Simulation summary

- initially clean Ir(111) after adsorption of 3.9 O atoms per nm², removal of one surface atom as IrO3(g), 0.76 nm² supercell: r2SCAN+rVV10 (remark: not checked against measurements; an upper bound) minimum removal energy over the sites sampled, any ligands coming from the surface 7.36 eV
- amorphous 1:3:6 indium-gallium-zinc oxide, O atom (bonded to 2 Ga and 1 Zn; 3.78 Å from the defect) at interstitial H (charge +1; as a hydroxyl; nearest metals Ga at 2.4 Å, Ga at 2.5 Å, Zn at 2.8 Å, In at 3.4 Å and Zn at 3.5 Å): LAK on r2SCAN geometries (remark: such values missed their lab check; a learned potential made the glass) oxygen-17 quadrupolar coupling C_Q 5.09 MHz
- monoclinic ZrO2, ruthenium-on-zirconium substitution (Ru_Zr), charge +1, spin 3/2, about C1 symmetry, nucleus: Zr with 7 O at 2.05 to 2.33 Å, 3.37 Å from the atom with the most spin: PBEsol on HSE06 geometries (remark: hardly checked against measurements for such a metal; the isotropic part is numerically unsure by about 3 MHz; the isotropic part lacks core polarization) isotropic hyperfine parameter a for zirconium-91 -5.30 MHz
- the reaction Ru(Me-amd)2(CO)2* → Ru(CH3NC(CH3)NCH2)(Me-amd)(CO)2* + H* on Ru(0001) precovered with 3.8 NH per nm², 1.59 nm² cell, Me-amd: N,N'-dimethylacetamidinate: harmonic transition-state theory on r2SCAN+rVV10//rev-vdW-DF2 (remark: the same calculation in rev-vdW-DF2 missed its lab check on clean surfaces' barriers; may be too fast, as any rise to the separated fragments isn't counted) log10 of the rate constant of the forward reaction in s⁻¹ at 200 °C 8.4, log10 of the rate constant of the forward reaction in s⁻¹ at 300 °C 9.2, log10 of the rate constant of the forward reaction in s⁻¹ at 400 °C 9.8, log10(reaction probability per collision from the gas) at 300 °C, site blocking by the layer ignored 0.0